| formula | system | functional | remark | relative enthalpy at 298 K (vs. separated reactants) [kJ/mol] |
|---|---|---|---|---|
| reactant-complex minimum on the gas-phase potential energy surface for the oxidative addition Pt(CH₃)₂ + HI → PtH(CH₃)₂I | multiplicity: singlet | r²SCAN-D4//ωB97X-D3(BJ) | not checked against measurements | -50.7 |
| reactant complex of the gas-phase reaction HfCp2Cl2 + SiH3OSiOSiH3 → Hf(SiCl(OSiH3)2)Cp2Cl | singlet; second reactant: a molecular model of a twofold Si, which is a silylene; surface modeled: silica | ωB97M-V//ωB97X-D3(BJ) | not checked against measurements | -30.8 |
| prereactive complex in the gas-phase abstraction reaction of AlCl₃ with CH₃ forming AlCl₂ and CH₃Cl | doublet state | r²SCAN-D4//ωB97X-D3(BJ) | not checked against measurements | -47.2 |
| intermediate in the gas-phase ligand metathesis MoOCl₄ + Al(CH₃)₃ → MoO(CH₃)Cl₃ + Al(CH₃)₂Cl | total spin 0, having both the existing and the new bonds | PBE0-D3(BJ)//ωB97X-D3(BJ) | not checked against measurements | -44.1 |
| the product complex of the gas-phase abstraction MoF5 + SiH3 → MoF4 + SiH3F | triplet | ωB97M-V//ωB97X-D3(BJ) | not checked against measurements | -299.6 |
| product complex of the gas-phase ligand exchange Pt(acac)2 + AlH(CH3)2 → PtH(acac) + Al(acac)(CH3)2 | singlet; acac: acetylacetonate | PBE0-D3(BJ)//ωB97X-D3(BJ) | not checked against measurements | -276.8 |
| intermediate in the gas-phase ligand metathesis HfI₄ + BH₃ → HfHI₃ + BH₂I | total spin 0, having both the existing and the new bonds | ωB97M-V//ωB97X-D3(BJ) | not checked against measurements | -83.4 |
| intermediate in the gas-phase ligand metathesis IrCl₃ + Al(CH₃)₃ → Ir(CH₃)Cl₂ + Al(CH₃)₂Cl | triplet, with both the old and the new bonds, off the path | ωB97M-V//ωB97X-D3(BJ) | not checked against measurements; strong spin-orbit coupling is left out | -182.8 |